α-cristobalite SiO2(101) with single silanols (one OH per surface Si) at 4.9 per nm², reaction O-SiHMe2* + O3 → O-SiHMe(OOOMe)* (oxidant's insertion; following O-H* + SiH2Me2 → O-SiHMe2* + H2; the grafted Si is bonded to one O of the surface), 1.63 nm² surface cell
functional: RPBE//r2SCAN+rVV10
remark: not checked against measurements
binding energy before reaction (negative if bound): 0.08 eV
reaction energy relative to the separated reactants, product at the best site found: -2.15 eV